When a (100) slab of Co2PdNi (I-4m2) (5.4 Å thick) is calculated with DFT (PBEsol), the surface energy is 2.5 J/m2.

We ran DFT (PBEsol) on a (110) slab of NaTl2AlF6 (Fm-3m) (8.8 Å thick) and found that its surface energy is 0.3 J/m2.

When a (010) slab of Ba3Cu2O5 (Immm) (6.1 Å thick) is calculated with MACE-MPA-0 (machine-learned potential), the surface energy is 0.7 J/m2.

When the (100) surface of Zr2TaGe2 (P4/mbm) (6.9 Å film) is calculated with WC (remark: doubtful: it includes the strain energy of another functional's geometry), the surface energy is 2.5 J/m2.

We ran r2SCAN meta-GGA on a (100) slab of SrGeOSe2 (P212121) (9.3 Å thick) and found that its surface energy is 0.6 J/m2.

When a (100) slab of CoNiCu (P4/nmm) (3.7 Å thick) is calculated with HSE06 hybrid DFT (remark: doubtful: it includes the strain energy of another functional's geometry), the surface energy is 1.7 J/m2.

When a (100) slab of IrRhCo2 (I-4m2) (5.4 Å thick) is calculated with HSE06 hybrid DFT (remark: doubtful: it includes the strain energy of another functional's geometry), the surface energy is 1.9 J/m2.

When a (110) slab of Zr3Mn2Zn (P4/mmm) (9.0 Å thick) is calculated with DFT (PBEsol), the surface energy is 1.9 J/m2.